HSE06 on r2SCAN geometries predicts that vacancy-mediated migration of Co in dimolybdenum carbide (Mo$_2$C) in Pbcn (on the Mo site, paired with a V_Mo, axes a < c < b) (remark: not checked against measurements; a lower path may be missing; a hybrid on so coarse a k-mesh is unreliable in a metal; activation energies built on it missed their lab check) has a migration energy along [001] of 3.18 eV.

DFT-r2SCAN predicts that diffusion of the Ni self-interstitial along the Σ3 (111)[1-10] symmetric tilt grain boundary in fluorite NiSi2 (remark: not checked against measurements) has a migration energy along [1$\bar{1}$0] of 0.71 eV and a migration energy along [11$\bar{2}$] of 0.71 eV.

RPBE gives diffusion of the interstitial N along the Σ3 (111)[1-10] symmetric tilt grain boundary in CsCl-type RhAl (remark: not checked against measurements) a migration energy along [1$\bar{1}$0] of 0.38 eV, a migration energy along [11$\bar{2}$] of 0.38 eV, a lowest activation energy for migration along the boundary minus that in the bulk of 0.23 eV and a migration barrier in the easiest direction minus the bulk's, plus the segregation energy of -0.84 eV.

RPBE on r2SCAN geometries gives Ru migration by the interstitial mechanism in NiSi in Pnma (axes b < a < c) (remark: not checked against measurements) a migration energy along [010] of 2.72 eV, an upper-bound migration barrier for diffusion in the (001) plane of 3.18 eV, an upper bound on the barrier to 3D long-range migration, E$_m$ of 3.18 eV, a formation energy of the highest transition state for Ru migration, referenced to bulk Ru of 3.21 eV, an E$_{int}$ − E$_{min}$, with E$_{int}$ for the true interstitial and E$_{min}$ for the lowest-energy form, on a host site of 1.85 eV and an E$_m$ for the direct interstitial mechanism, solute never residing on a host site of 1.72 eV.

DFT-r2SCAN predicts that the Si adatom on Si-terminated C54 TiSi2(011) (top atoms shifted to the lowest form found in the cut's own cell, with a the shortest axis and c the longest) (remark: this method missed its lab check on pure metals' adatoms; its lowest form is Si vacancy plus 2 × Si adatom; a lower path may exist; this form of the face wouldn't be stable in equilibrium) has a migration energy along [$\bar{1}$00] of 1.10 eV, a migration energy barrier E$_m$ along [$\bar{1}$00] with respect to the path's lowest metastable configuration of 0.67 eV, an E$_m$ (⊥ [$\bar{1}$00]) of 1.28 eV and a diffusion barrier across [$\bar{1}$00] measured from the lowest-energy metastable state on the pathway of 0.85 eV.

RPBE on r2SCAN geometries predicts that vacancy-mediated migration of Si in diniobium nitride (Nb$_2$N) in P$\bar{3}$1m (on the Nb sublattice, in a pair with one Nb vacancy) (remark: not checked against measurements; activation energies built on it missed their lab check) has a migration barrier in all three dimensions of 3.01 eV and an E$_{saddle}$,max (solute hops) − E$_{min}$ (solute–vacancy pair) of 2.86 eV.

optB86b-vdW on r2SCAN geometries predicts that vacancy-mediated migration of Si in niobium nitride (NbN) in P$\bar{6}$m2 (on the N sublattice, in a pair with one N vacancy) (remark: not checked against measurements; activation energies built on it missed their lab check) has a barrier to migration parallel to the (001) plane of 3.37 eV, an upper bound on the barrier to 3D long-range migration, E$_m$ of 5.73 eV and an E$_{saddle}$,max (solute hops) − E$_{min}$ (solute–vacancy pair) of 2.21 eV.

RPBE gives the Si adatom on ZrSi$_2$(021) (C49 phase, Si-terminated) (non-reconstructed surface) (remark: the same calculation in r2SCAN missed its lab check on pure metals' adatoms; another, rearranged cut of this plane is lower; this ideal face wouldn't be stable in equilibrium) a migration energy along [100] of 0.21 eV and a migration energy barrier E$_m$ along [100] with respect to the path's lowest metastable configuration of 0.11 eV.